DFT results

When an O atom (bonded to 2 In and 1 Zn; to 2 In and 2 Zn without the defect; 3.34 Å from the defect) at an O vacancy holding two H (charge 0; as two H on metals; the missing O was bonded to 4 In; nearest metals In at 1.9 Å, In at 2.4 Å, In at 2.6 Å, In at 3.5 Å and In at 3.6 Å) in amorphous oxide with a metal composition of In:Ga:Zn = 2:1:1 is calculated with r2SCAN (remark: such values missed their lab check; a learned potential made the glass; includes a lasting rearrangement of the glass), the C_Q(¹⁷O) is 4.55 MHz and the EFG asymmetry parameter η is 0.69. When an O atom (of a hydroxyl; neighbours In at 2.13 Å (which has 5 O), In at 2.17 Å (6 O); H at 0.985 Å; 0.98 Å from the defect) at an O vacancy holding two H (charge 0; as one H on metal and a hydroxyl; the missing O was bonded to 3 In; nearest metals In at 2.0 Å, In at 2.1 Å, In at 2.3 Å, Zn at 3.0 Å and Zn at 3.2 Å) in glassy InGaZnO4 is calculated with r2SCAN (remark: such values missed their lab check; a learned potential made the glass; it may ionize in a larger cell; includes a lasting rearrangement of the glass; the sign means little, as η is near 1), the C_Q(¹⁷O) is -4.28 MHz and the EFG asymmetry parameter η is 0.93. When an O atom (neighbours Ga at 1.84 Å (which has 4 O), Zn at 1.98 Å (4 O), Zn at 2.05 Å (3 O), Zn at 2.08 Å (4 O); 2.99 Å from the defect) at an O vacancy holding two H (charge 0; as two H on metals; the missing O was bonded to 1 In, 1 Ga and 2 Zn; nearest metals Zn at 2.0 Å, Zn at 2.0 Å, Ga at 2.5 Å, In at 2.8 Å and Zn at 3.1 Å) in amorphous oxide with a metal composition of In:Ga:Zn = 2:1:2 is calculated with LAK on r2SCAN geometries (remark: such values missed their lab check; a learned potential made the glass; includes a lasting rearrangement of the glass; the sign means little, as η is near 1), the C_Q(¹⁷O) is 2.38 MHz and the EFG asymmetry parameter η is 0.89. We ran HSE06 on r2SCAN geometries on an O atom (bonded to 3 In; 2.94 Å from the defect) at an O vacancy holding one H (charge -1; as H on metal; the missing O was bonded to 1 In, 1 Ga and 2 Zn; nearest metals In at 1.4 Å, In at 2.1 Å, In at 2.1 Å, Zn at 3.0 Å and Ga at 3.4 Å) in amorphous In-Ga-Zn oxide (In:Ga:Zn = 4:2:3) (remark: such values missed their lab check; a learned potential made the glass; metals trap two of the electrons, and in HSE06 such forms are almost never as stable as charge +1) and found that its C_Q(¹⁷O) is 4.80 MHz. When an O atom (bonded to 2 In and 2 Zn at 1.95 to 2.17 Å) in amorphous In-Zn mixed oxide with a molar In-to-Zn ratio of 1:1 (quenched structure 2, no defects) is calculated with HSE06 on r2SCAN geometries (remark: such values missed their lab check; a learned potential made the glass), the C_Q(¹⁷O) is 1.86 MHz. We ran r2SCAN on an O atom (bonded to 1 Ga and 2 Zn; 3.91 Å from the defect) at interstitial H (charge +1; as a hydroxyl; nearest metals Ga at 2.3 Å, Zn at 2.4 Å, Zn at 2.7 Å, Zn at 2.7 Å and Ga at 3.2 Å) in amorphous oxide with a metal composition of In:Ga:Zn = 1:3:2 (remark: such values missed their lab check; a learned potential made the glass) and found that its C_Q(¹⁷O) is 6.01 MHz and its EFG asymmetry parameter η is 0.32. We ran r2SCAN on an O atom (bonded to 4 In at 2.15 to 2.31 Å) in amorphous oxide with a metal composition of In:Ga:Zn = 3:1:1 (quenched structure 2, no defects) (remark: such values missed their lab check; a learned potential made the glass; the sign means little, as η is near 1) and found that its C_Q(¹⁷O) is -1.98 MHz and its EFG asymmetry parameter η is 0.99. We ran r2SCAN on an O atom (bonded to 1 In, 2 Ga and 1 Zn; 3.40 Å from the defect) at interstitial H (charge -1; as a hydroxyl; nearest metals Ga at 2.4 Å, Zn at 2.4 Å, Ga at 2.6 Å, In at 2.8 Å and Zn at 2.9 Å) in amorphous oxide with a metal composition of In:Ga:Zn = 2:2:1 (remark: such values missed their lab check; a learned potential made the glass; it may ionize in a larger cell; metals trap two of the electrons, and in HSE06 such forms are almost never as stable as charge +1) and found that its C_Q(¹⁷O) is -3.21 MHz and its EFG asymmetry parameter η is 0.79.